Calculated properties

PBEsol on HSE06 geometries predicts that a defect pair of C incorporated on the N sublattice and B incorporated on the Si sublattice in beta-trisilicon tetranitride (P6$_3$/m, no. 176) (charge -1, spin 1/2, on the N site with 3 Si at a mean 1.73 Å, about Cs symmetry, nucleus: N with 3 Si at 1.73 to 1.75 Å, 2.95 Å from the atom with the most spin, mean of 2 alike) has an isotropic part of the nitrogen-14 hyperfine tensor of 2.83 MHz, a ¹⁴N anisotropic hyperfine constant b (A∥ = a + 2b) of 0.77 MHz, a ¹⁴N quadrupole coupling constant e²qQ/h of -2.16 MHz and a spin-up minus spin-down electron count in the atom's Voronoi cell of 0.013 electrons.